DFT results

compound & symmetry & system & theory & remark & result \\
\hline
reaction [Zn(CH2N5)(H2O)5]⁺ ⇌ [Zn(CH2N5)(OH)(H2O)2] + 2 H2O + H⁺ in aqueous solution & - & ligand, in any protonation state: 5-aminotetrazolate & PBE0-D3(BJ)/SMD//B3LYP-D4 with 12 explicit outer waters & the same calculation in ωB97M-V/SMD missed its lab check; the method's mean absolute error on like measurements is 2.2 log units & acid ionization constant (pK_a) at 25 °C 4.2 \\
vacuum-separated Hf0.5Zr0.5O2 (001) slab containing 6 cation planes and constructed from the tetragonal structure (space group P42/nmc) & - & Miller indices referred to a 3.6 × 3.6 × 5.2 Å cell, alternating Hf and Zr planes, 1 H2O adsorbed per 26 Å² cell on each surface & r²SCAN on r²SCAN+rVV10 geometries & not checked against measurements; the film left that phase as it relaxed, and what it became depends on the search; sensitive to the arrangement of H & magnitude of the vacuum-level step across the film 0.20 eV \\
the second intermediate in the aqueous cleavage of the Y-O bond of Y(OH)2(H2O)-OSi(OH)3 (a cluster model of a silicate of Y) by HF with H3O⁺ & - & 3 further explicit waters, etchant at 1 mol/L, its parts already together, a path on which the metal first binds the new group; at this point: with the bond whole and a new group other than water on the metal & B3LYP-D4/C-PCM & - & Y(central)–O(leaving) bond length 2.417 Å; new-bond length d(Y–F) 2.084 Å; ∠(new bond, bond to LG) 167 deg \\
the reaction Co(CO)2(NO)* → Co(CO)2* + NO* on Co/Si-terminated CoSi2(110) & - & - & rev-vdW-DF2 & this method puts whole depositions too far uphill & reaction energy for separately adsorbed reactants and products -0.14 eV \\
amorphous InGaZnO4 surface with an OH density of 6.9 nm⁻² & - & reaction O-Ta(NtBu)(NEt2)2* + H2O → O-Ta(NtBu)(NEt2)(OH)* + HNEt2 (co-reactant's ligand exchange; following O-H* + Ta(NtBu)(NEt2)3 → O-Ta(NtBu)(NEt2)2* + HNEt2; the grafted Ta is bonded to two O of the surface), 1.16 nm² surface cell & HSE06-D3(BJ)//r²SCAN+rVV10 & not checked against measurements; one patch of a glass that a learned potential made; the reference surface relaxed to a lower form & adsorption energy before reaction (negative if bound) -0.95 eV; reaction energy after desorption of the gaseous product, relative to the separated reactants -0.09 eV; energy of the separated products relative to the separated reactants, at the best site found -0.38 eV; product-complex energy relative to the separated reactants (products adsorbed, not yet desorbed) -0.70 eV; desorption energy of the gas-phase product 0.61 eV \\
the gas-phase abstraction SiH2Cl2 + OH → SiHCl2 + H2O & - & - & CCSD(T)//ωB97X-D3(BJ) & - & enthalpy of reaction at 298 K -108.4 kJ/mol \\
gas-phase dissociative ionization e⁻ + CF2=CFCH=CH2 → CH2CCFCF2⁺ + H + 2 e⁻ & - & parent molecule: 1,1,2-trifluoro-1,3-butadiene & ωB97M-V//ωB97X-D3(BJ) & - & thermodynamic energy threshold E_thr at 0 K 11.87 eV \\
OH-terminated amorphous Al2O3 (7.2 OH nm⁻²) & - & C atom (bonded to 3 H and C) of intact adsorbed BuOH, surface coverage 0.90 nm⁻² & r²SCAN ΔSCF on r²SCAN+rVV10 geometries & not checked against measurements; one small patch, and a learned potential made the glass; the surface is metastable, as it has a lower form & core-level C 1s binding-energy shift (relative to C bonded to 3 H and C in gaseous BuOH) -0.33 eV; initial-state part of the C 1s shift (relative to C bonded to 3 H and C in gaseous BuOH) 0.56 eV; final-state (screening) part of the C 1s shift (relative to C bonded to 3 H and C in gaseous BuOH) -0.89 eV \\
clean RuAl(110) & - & C atom (bonded to H, C and N, and to Ru of the surface) of intact adsorbed pyridine, surface coverage 1.00 nm⁻² & RPBE ΔSCF on r²SCAN+rVV10 geometries & its lab check passed, but had no case like this & binding energy Eb of the carbon 1s level with respect to the Fermi energy after calibration to one experimental line 284.94 eV \\
hcp Ru (10-11)[1-210] symmetrical tilt grain boundary containing Zn & - & on Ru sites, solute coverage 2.53 atoms/nm² & PBEsol + Landauer transport & the same calculation in r2SCAN missed its lab check on pure metals' clean boundaries; may not be converged & excess specific resistance relative to the clean boundary 0.265 fΩ m²; RA product 0.549 fΩ m²; average probability of electron reflection 47.0 %; specific Landauer conductance (per unit area) 0.8564 ×10¹⁵ S/m² \\
CHCO adsorbed on the Ir (111) facet & - & - & rev-vdW-DF2 & - & shortest C–Ir bond length between adsorbate and surface 2.08 Å; C–H bond distance in the adsorbate 1.10 Å; C-C bond length of the adsorbed species 1.47 Å; C–O bond distance in the adsorbate 1.20 Å \\
CuAu-I GaAlAs2 & - & Sb-on-Ga substitution (SbGa), chemically ordered alloy & r²SCAN & - & number of unpaired spins in charge state +2 0.0; number of unpaired spins in charge state +1 1; number of unpaired spins in charge state 0 0.0; on-site magnetic moment of Sb in the +1 charge state, integrated over the PAW sphere 0.08 Bohr magnetons \\
a-Si3N4 surface bearing 4.3 NH2 groups and 4.3 NH groups per nm² & - & reaction C2F3O2* + H* → CHF3 + CO2* at a full inhibitor layer of CF3COOH (bound by CF3COOH + NH2* → C2O2F3* + NH3; 3.4 per nm²), 1.16 nm² supercell & transition-state theory on r²SCAN+rVV10 & this method missed its lab check on layers' densities and losses; its edge-sharing tetrahedra may be unusually reactive; one patch of a glass that a learned potential made; the slab has a lower form & log10[k_des(product) (s⁻¹)] at 250 °C 11.7 \\
the aqueous cleavage of the Si-H bond of Si(OH)F2-H by HF2⁻ & - & 3 further explicit waters, etchant at 1 mol/L, associative path & ωB97M-V/C-PCM//B3LYP-D4 & this method missed its lab check; in ωB97M-V/SMD it lies below a neighboring minimum, so is no barrier from that side & activation free energy from the separated reactants to the first transition state (Si–F bond formation) at 25 °C 15.3 kJ/mol \\
OH-terminated amorphous SiO2 (4.1 OH nm⁻²) & - & reaction O-H* + SiH2I2 → O-SiHI2* + H2 (first ligand exchange), 1.45 nm² supercell & HSE06-D3(BJ)//r²SCAN+rVV10 with a CCSD(T) cluster correction & r2SCAN+rVV10 missed its lab check on barriers; a lower path may exist; one patch of a glass that a learned potential made & activation energy Ea measured from the adsorbed state 1.67 eV; relative energy of the TS (separated reactants = 0) 0.77 eV; activation barrier for the reverse reaction, starting from the adsorbed products 2.18 eV; largest energy rise from any state to any later state along the reaction coordinate, including product desorption 1.67 eV \\
substitutional Mn on the Ti site at the 180° domain wall lying in the (100) plane of tetragonal PbTiO3 & - & a and b locked to those of SrTiO3, defect with q = 0 at (0.5, 0.5, 0.5) (non-polar parent cell, fractional), A_wall = 65 Å² per defect & HSE06 on r²SCAN+rVV10 geometries & not checked against measurements & E_bind (defect–wall, positive when attractive) 0.117 eV; magnitude of the defect energy difference between the two domains 0.001 eV \\
thermal ALD of RhAl on Al/Rh-terminated RhAl(110) from Rh(C2H4)2Cp, then AlCl3, then H2 & - & doses: 10 Pa for 2 s then 100 Pa for 10 s then 100 Pa for 10 s, with 5 s purges & a mean-field microkinetic model on r²SCAN+rVV10//rev-vdW-DF2 (worse than guessing on published processes) & this model missed its lab check; the model has no sink for the precursor's carbon, so any that stays limits growth & T_min of the ALD window (scan range 50–400 °C) 325 °C \\
AlP & F-43m & twin lamella three spacings thick on (111), both faces together & HSE06 on r²SCAN geometries & not checked against measurements & planar fault energy 15.4 mJ/m² \\
dissociation of adsorbed Mo(NH2)I4 into adsorbed Mo(NH2)I3 and I on Mo/N-terminated β-Mo2N(001) & - & - & r²SCAN+rVV10//rev-vdW-DF2 & the same calculation in rev-vdW-DF2 missed its lab check; may include the slab's own magnetism; no saddle, as the path falls straight to the products; the top lies below the separated reactants or products & barrier along the proposed path, relative to the adsorbed reactant -0.20 eV \\
a-In-Ga-Zn-O (In:Ga:Zn = 1:3:2) containing an H_i defect & - & - & r²SCAN + transition-state theory & a learned potential made the glass; the activation energy is too high, to judge by measurements & standard deviation among samples of the activation energy of the defect diffusivity D, charge +1, 100 to 400 °C 0.18 eV \\
nickel monosilicide (NiSi) & Pnma & free-standing (010) nanofilm (thickness 1.84 nm), 11 atomic layers thick, top surface covered by an ordered fluorine overlayer at 3.5 atoms nm⁻², T = 300 K, current ∥ [100] & r²SCAN & not checked against measurements & ballistic conductance per width G/W at -0.2 eV relative to the Fermi level 11.6 G₀/nm; ballistic conductance per width G/W at -0.1 eV relative to the Fermi level 11.8 G₀/nm; ballistic conductance per width G/W at +0.1 eV relative to the Fermi level 13.2 G₀/nm; ballistic conductance per width G/W at +0.2 eV relative to the Fermi level 12.9 G₀/nm \\
gas-phase dissociative electron attachment e⁻ + Bi(NMe2) → Bi + NMe2⁻ & - & - & ωB97M-V//ωB97X-D3(BJ) & not checked against measurements; a ground state's spin is unsure & thermodynamic energy threshold E_thr at 0 K 1.09 eV \\
A15 trimolybdenum silicide & - & - & optB88-vdW//rev-vdW-DF2 & - & formation enthalpy at 298 K including harmonic vibrational contributions -0.249 eV/atom \\
amorphous In-Zn-O with In:Zn = 2:1 & - & O atom (neighbours Zn at 1.95 Å (which has 4 O), In at 2.10 Å (6 O), In at 2.14 Å (6 O); H at 2.27 Å; 2.27 Å from the defect) at interstitial H (charge 0; as H on metal; nearest metals Zn at 1.8 Å, Zn at 1.9 Å, Zn at 2.4 Å, In at 2.6 Å and In at 2.9 Å) & HSE06 on r²SCAN geometries & a learned potential made the glass; the structure isn't a minimum in HSE06; this form is never the stable one in HSE06 & oxygen-17 isotropic hyperfine coupling (HFC) -32.0 MHz; ¹⁷O hyperfine tensor eigenvalue closest to zero -1.0 MHz; oxygen-17 principal hyperfine parameter A of intermediate magnitude -2.0 MHz; largest-magnitude principal value of the ¹⁷O hyperfine tensor -94.0 MHz \\
unsupported (110) nanosheet comprising 8 cationic layers of orthorhombic Pca21-ZrO2 & - & P ∥ c, 5 H2O(ads) per face, 37 Å² cell & r²SCAN+rVV10 & not checked against measurements & diagonal component of the surface stress tensor along the 5.08 Å cell edge (tension positive) -0.76 N/m; surface stress f⊥ (perpendicular to the 5.08 Å cell edge, positive for tension) -1.19 N/m; abs. shear surface stress (along the 5.08 Å cell axis) 0.00 N/m \\
cerium-doped HfO2, antipolar orthorhombic phase (Pbca), dopant concentration 25% of cation sites & - & unstressed, disorder represented by a single Hf24Ce8O64 quasirandom cell & HSE06 on r²SCAN+rVV10 geometries & not checked against measurements & calculated E_gap (counting any defect levels) 3.85 eV \\
the gas-phase ion-pair formation e⁻ + MoF3(NH2) → MoF3⁺ + NH2⁻ + e⁻ & - & - & CCSD(T)//ωB97X-D3(BJ) & not checked against measurements & thermodynamic energy threshold E_thr at 0 K 11.71 eV \\
the 180° domain wall on (010) in polar orthorhombic (Pca21) Hf0.5Zr0.5O2 & - & with the tetragonal pattern kept and the polar layers in register, cations ordered in planes that alternate along c, at -1% biaxial strain across the polar axis & r²SCAN+rVV10 & not checked against measurements & calculated E_gap (of a single domain, on the supercell's k-mesh) 4.53 eV; calculated E_gap (with the walls, on the supercell's k-mesh) 4.44 eV; VBM position relative to the single-domain VBM 0.10 eV; conduction band edge energy referenced to the single-domain conduction band edge 0.02 eV \\
Si0.5Ge0.5(100)(2×1) with one F per dimer atom & - & etch step (*Ge)(*GeF)(*Si)SiF + HF(g) → (*Ge)(*Si)SiF2 + *GeHF (HF breaking the Si-Ge dimer bond), initial first coordination shell of one Si: F, Si, Ge and Ge at 1.59, 2.36, 2.39 and 2.47 Å respectively, in-plane cell area 1.22 nm² & transition-state theory on RPBE//r²SCAN+rVV10 & r2SCAN+rVV10 missed its lab check on barriers; one random arrangement of the alloy & log10 of the reaction rate per free site (s⁻¹) from the gas at 1 Torr and 25 °C -17.5; log10 of the reaction rate per free site (s⁻¹) from the gas at 1 Torr and 250 °C -8.7; log10 of the reaction rate per free site (s⁻¹) from the gas at 1 Torr and 600 °C -3.9 \\
O-site N in amorphous In-Zn mixed oxide ([In]:[Zn] = 5:1) & - & for EF at the conduction band minimum and ½N2 and ½O2 reservoirs, at the oxygen site formerly bound to zinc at 1.86 and 1.98 Å and indium at 2.04 Å & DD-PBE0 & a learned potential made the glass; not checked against measurements, and a related check on crystals missed; one site in one model & defect formation energy, q = +1 5.03 eV; defect formation energy, q = -1 4.49 eV \\
SiCl3N(C(CH3)(NCH3))(CH3)* → Me-amd* + SiCl3* on Si-terminated IrSi(011) (b < a < c) & - & Me-amd: N,N'-dimethylacetamidinate & r²SCAN+rVV10//rev-vdW-DF2 & not checked against measurements; a lower, chelated state may have been missed & reaction energy for separately adsorbed reactants and products -1.71 eV \\
the reaction CHNH2* → NH2* + CH* on Si-terminated C49-TiSi2(021) (axes a < c < b) & - & - & rev-vdW-DF2 & not checked against measurements & reaction energy for separately adsorbed reactants and products -1.59 eV \\